Simulation summary

GLLB-SC predicts that Ba$_2$PdPH [P2$_1$/m, No. 11] has a mean electron mass of 0.70 m_e.
r2SCAN meta-GGA predicts that HfGeO$_4$ [P$\bar{4}$2$_1$m, No. 113] has a mean electron mass of 0.47 m_e.
r²SCAN+rVV10 predicts that a two-dimensional structure of SnGeS$_3$ [P2$_1$/c, No. 14] (1 layer thick) has a mean electron mass of 0.51 m_e.
rev-vdW-DF2 predicts that Cu$_2$TeCl$_6$ [R$\bar{3}$, No. 148] has a mean electron mass of 0.78 m_e.